DFT results

We ran ωB97X-D3(BJ) on the ligand-exchange pathway from Ni(CH2CHCH2)2 + AlH3 to NiH(CH2CHCH2) + AlH2(CH2CHCH2) in the gas phase and found that its Ni-H distance (new bond in the first product) is 1.49 Å, its Ni-H Mayer bond order (new bond in the first product) is 0.83, its Hirshfeld charge on the Ni in the first product is 0.13 e, its Al-C distance (new bond in the second product) is 2.01 Å, its Al-C Mayer bond order (new bond in the second product) is 1.56 and its Hirshfeld charge on the Al in the second product is 0.39 e.